Calculated properties

Formula  Space group  System  Theory  Remark  Result
dissociation step Al(CH3CH(CH3)O)I2_ads → Al(CH3CH(CH3)O)I_ads + I_ads at the Al-terminated (110) facet of Al3Ti  -  -  harmonic transition-state theory on RPBE//rev-vdW-DF2  -  log₁₀ of the forward rate constant kf (s⁻¹) at 200 °C 11.4; log₁₀ of the forward rate constant kf (s⁻¹) at 300 °C 11.5; log₁₀ of the forward rate constant kf (s⁻¹) at 400 °C 11.7; log10 kb (s⁻¹ per site, unit coverages) at 300 °C 11.3; log₁₀ of the surface reaction probability per collision from the gas phase at 300 °C 0.0
Mo (110), bare  -  reaction [C6H5N]H* + MoO2Cl2 → [C6H5N]MoO2Cl* + HCl at a full inhibitor layer of aniline (bound by aniline → C6H6N* + ½ H2; 2.6 per nm²), slab cell with a surface area of 1.54 nm²  optB88-vdW//r²SCAN+rVV10  not checked against measurements; the adsorbed precursor is ionized, so this holds only at about one per cell  activation barrier from the adsorbed state 1.64 eV
gas-phase reaction SiCl(CH3)3 + HCOOH → Si(CH3)3(OCHO) + HCl  -  -  PBE0-D3(BJ)//ωB97X-D3(BJ)  the same calculation in ωB97M-V missed its lab check on activation energies  enthalpy barrier at 298 K with respect to the free reactants on the singlet potential energy surface 92.3 kJ mol⁻¹
a-In–Ga–Zn–O with cation ratio In:Ga:Zn = 2:3:1  -  Ga atom (bonded to 4 O; 3.48 Å from the defect) at interstitial H (charge -1; as a hydroxyl; nearest metals Ga at 2.5 Å, Ga at 2.7 Å, In at 2.8 Å, In at 3.0 Å and Ga at 3.2 Å)  DFT (r2SCAN)  such values missed their lab check; a learned potential made the glass; it may ionize in a larger cell; metals trap two of the electrons, and in HSE06 such forms are almost never as stable as charge +1  C_Q (e²qQ/h) of ⁷¹Ga -13.0 MHz; electric-field-gradient (EFG) asymmetry η 0.76
In2O3 (Ia-3) with Nb on 6.25% of the In sites (1.9×10²¹ cm⁻³)  -  periodic array of neutral dopants, site beside 6 O, at the undoped r2SCAN lattice, site symmetry 2, no spin-orbit coupling  HSE06 on r²SCAN geometries  not checked against measurements; another form is close in energy, and other methods may prefer it  Fermi level position above the CBM (pristine host, same electron density, compensating jellium) 1.774 eV
YIr2Si2  I4/mmm  -  r²SCAN + SOC  not checked against measurements  electron-phonon coupling constant λ 0.354; transport electron-phonon coupling constant λtr along a 0.378; transport electron-phonon coupling strength λtr for current along c 0.346; logarithmic mean phonon energy, ω_log 20.7 meV
HfO2  Pca21  vacancy of Hf next to interstitial H, in its lowest form at each charge  DFT (r2SCAN)  not checked against measurements  relaxation volume ΔV_rel of the -3 charge state, Fermi energy at the valence band edge 7.1 Å3; Ω_rel for q = -3 with EF at the conduction-band minimum 1.7 Å3; formation energy shift per percent of tensile biaxial (001) strain, q = -3, at EF = EV -75 meV/%; formation energy change per unit tensile strain under [100] uniaxial stress, q = -3, EF at the valence band maximum 16 meV/%
dissociative electron capture by gaseous TaCl2Br2 to give TaCl2Br + Br⁻  -  -  r²SCAN-D4//ωB97X-D3(BJ)  not checked against measurements; a ground state's spin is unsure  0 K thermochemical limit for the reaction 0.58 eV
bare monoclinic-phase ZrO2 (-111) substrate  -  O atom (bonded to H and C, and to Zr of the surface; donating an H bond to O) of intact adsorbed hexafluoroacetylacetone (enol), adsorbed at an areal density of 0.75/nm²  r²SCAN ΔSCF on r²SCAN+rVV10 geometries  its lab check passed, but had no case like this; at best metastable, as a reacted form is lower  oxygen 1s ionisation energy referred to the adsorbate-free surface's vacuum level after calibration against a single measured line 538.38 eV; O 1s CLS relative to the substrate component 3.23 eV; O 1s BE shift from the substrate line (initial-state part only) 1.76 eV; final-state component of the O 1s CLS (referenced to the substrate line) 1.47 eV
amorphous In2O3  -  In atom (bonded to 5 O; 2.74 Å from the defect) at an O vacancy holding one H (charge +1; as H on metal; the missing O was bonded to 3 In; nearest metals In at 1.6 Å, In at 2.2 Å, In at 2.4 Å, In at 3.1 Å and In at 3.8 Å)  DFT (r2SCAN)  not checked against measurements; a learned potential made the glass; includes a lasting rearrangement of the glass; without the cell's charged background, about 0.2 eV higher per unit of positive charge; with the core hole its sign may differ  initial-state ΔBE(In 1s) vs. the In mean in the defect-free film -0.15 eV; initial-state In 1s core-level binding energy shift relative to the same atom in the defect-free structure -0.16 eV
Ta(NMe2)5 adsorbed on 4H-SiC(0001), with one OH on each top Si atom  -  molecularly adsorbed at 1.02 per nm²  r²SCAN+rVV10  an idealized termination  E_def(surface) 0.01 eV; ΔE_def of the adsorbate 0.06 eV; adsorbate-slab interaction energy, excluding deformation energies -0.80 eV; nonlocal dispersion component of E_ads -0.69 eV
subsurface interstitial H under the Si-terminated tetragonal MoSi2(112) surface  -  1.2 H atoms/nm², most stable site up to 2.15 Å deep  RPBE on rescaled rev-vdW-DF2 geometries  the same calculation in rev-vdW-DF2 missed its lab check on pure metals  E_abs = E(host + H) − E(host) − ½ E(H2, gas) 0.82 eV; energy with respect to surface-adsorbed H 1.30 eV
an O vacancy with added 2 H near the interface of amorphous Al2O3 on amorphous In3GaZn2O8  -  0.4 Å into the amorphous Al2O3 from interface 1  HISS  one site in one model; shallow levels aren't counted; the passivant doesn't stay bonded at the defect  most stable charge state over the full EF range of the a-In3GaZn2O8 bandgap 4 e
LaAu  Cmcm  r²SCAN meta-GGA geometry, axes labelled b, c, a from longest to shortest  r²SCAN + SOC + Boltzmann transport with a constant relaxation time  the same calculation in r2SCAN missed its lab check on Hall coefficients for a constant mean free path; the mean Hall coefficient's sign depends on the scattering that is assumed  295 K ordinary Hall coeff. (low field, B along a, − for electrons, + for holes) -1.56 ×10⁻¹⁰ m³/C; normal Hall coefficient at 295 K (low field along b, negative for n-type conduction) -1.47 ×10⁻¹⁰ m³/C; ordinary part of the weak-field Hall coefficient at 295 K for H//c (RH < 0 if electron-like) -2.00 ×10⁻¹⁰ m³/C; orientation-averaged normal Hall coefficient at 295 K (low field, negative for n-type conduction) -1.68 ×10⁻¹⁰ m³/C
a-InGaZnO4 (cooling rate 3 K/ps)  -  Ga atom (neighbours O at 1.83, 1.86, 1.87 and 1.90 Å; nearest metal Zn at 3.16 Å; 2.92 Å from the defect) at interstitial H (charge +1; as a hydroxyl; nearest metals Ga at 2.4 Å, In at 2.6 Å, Zn at 2.7 Å, Zn at 2.7 Å and Ga at 2.9 Å)  LAK on r²SCAN geometries  such values missed their lab check; a learned potential made the glass  C_Q (e²qQ/h) of ⁷¹Ga 11.9 MHz; electric-field-gradient (EFG) asymmetry η 0.07
clean h-La2O3(0001) surface  -  Si atom (in C3H9Si; bonded to 3 C, and to O of the surface) of the adsorbed product of the step SiMe3(NMe2) → SiMe3* + NMe2*, adsorbed at an areal density of 0.83/nm²  r²SCAN on r²SCAN+rVV10 geometries  the product may have lower forms; a little less sure, as it converged slowly  Bader atomic charge q(Si) in the core-hole final state, hole charge counted 2.22 e; Bader electrons gained by the adsorbate upon core-hole creation (overestimates the charge transfer) 0.28
pair of neutral Cd and Sb atoms in vacuum  -  lowest of the calculated electronic states  scalar-relativistic r²SCAN  -  highest occupied orbital eigenvalue εH at 0.35 Å -4.77 eV; highest occupied orbital eigenvalue εH at 0.4 Å -5.04 eV; highest occupied orbital eigenvalue εH at 0.45 Å -5.31 eV; highest occupied orbital eigenvalue εH at 0.5 Å -5.46 eV; highest occupied orbital eigenvalue εH at 0.6 Å -3.29 eV; highest occupied orbital eigenvalue εH at 0.7 Å -2.19 eV
aqueous cleavage of the Sb-O bond of Sb(OH)2-OSb(OH)2 (a cluster model of the native oxide of a III-V compound of Sb) by water  -  3 additional explicit water molecules, pure water, associative mechanism  ωB97M-V/SMD//B3LYP-D4  this method missed its lab check; no saddle was found, so a constrained structure stands in for it  ΔG‡ of TS4 (Sb–O bond scission) measured from the separated reactants at 25 °C 25.6 kJ mol⁻¹
gas-phase dissociative ionization e⁻ + Ge(O)Me → GeMe⁺ + O + 2 e⁻  -  -  PBE0-D3(BJ)//ωB97X-D3(BJ)  not checked against measurements  0 K thermochemical limit for the reaction 11.58 eV
reaction 13/3 TiSi2(s) + Ti(CH3CH(CH3)O)4(g) → 2 SiO2(s) + 20/3 SiC(s) + 16/3 TiC(s) + 14 H2(g)  -  -  RPBE//rev-vdW-DF2  this method missed its lab check, putting depositions too far uphill  electronic energy of reaction -1.70 eV; Gibbs reaction energy at 200 °C, all gases at 1 bar each -11.02 eV; Gibbs reaction energy at 300 °C, all gases at 1 bar each -12.32 eV; Gibbs reaction energy at 400 °C, all gases at 1 bar each -13.64 eV
RhCl(CO)2* → Rh(CO)2* + Cl* step on the Si-terminated RhSi(011) slab (MnP prototype, axes b < a < c)  -  -  harmonic transition-state theory on RPBE//rev-vdW-DF2  it probably has a faster way to split  log₁₀ of the forward rate constant kf (s⁻¹) at 200 °C 12.4; log₁₀ of the forward rate constant kf (s⁻¹) at 300 °C 12.5; log₁₀ of the forward rate constant kf (s⁻¹) at 400 °C 12.6; log10 kb (s⁻¹ per site, unit coverages) at 300 °C 3.3; log₁₀ of the surface reaction probability per collision from the gas phase at 300 °C 0.0
the aqueous oxidation of the Ge-Ge bond of GeH2(GeH3)-GeH3 (a cluster model of germanium) by HOCl  -  3 further explicit waters, etchant at 1 mol/L, one-step oxidation  ωB97M-V/SMD//B3LYP-D4  this method missed its lab check  Gibbs energy change ΔG for forming the prereaction complex from the separated reactants at 25 °C 26.4 kJ mol⁻¹; Gibbs energy of the transition state relative to the separated reactants (2 Ge-O bonds form, Ge-Ge breaks, O-Cl breaks and H transfer, 25 °C) 145.7 kJ/mol; Gibbs free energy of the product complex relative to the separated reactants at 25 °C -267.1 kJ mol⁻¹
Yb-doped tetragonal (P42/nmc) Hf0.5Zr0.5O2 with Yb on 12.5% of cation sites and compensating vacancies on 3.12% of O sites  -  stress-free, Hf14Zr14Yb4O62 SQS supercell, one configuration  hybrid DFT (HSE06)  not checked against measurements; the tetragonal cell is distorted, and is tetragonal only on average  mean high-frequency relative permittivity 4.48
sapphire (alumina)  -  magnesium–hydrogen defect pair (Mg_Al–H_i), minimum-energy configuration at every charge state  hybrid DFT (HSE06)  the supercell may bias an open shell's anisotropy; not checked against measurements  CTL (+2/0) referenced to the valence band edge, cell volume changed hydrostatically by -1.5% 0.374 eV; CTL (+2/0) referenced to the valence band edge, cell volume changed hydrostatically by +1.5% 0.464 eV; defect level E(+2/0) − Ev, (001) biaxial strain of -2% 0.269 eV; defect level E(+2/0) − Ev, (001) biaxial strain of +2% 0.364 eV; ε(+2/0) − E_VBM for the lowest-energy orientation under [100] uniaxial stress at -1% strain 0.385 eV; ε(+2/0) − E_VBM for the lowest-energy orientation under [100] uniaxial stress at +1% strain 0.397 eV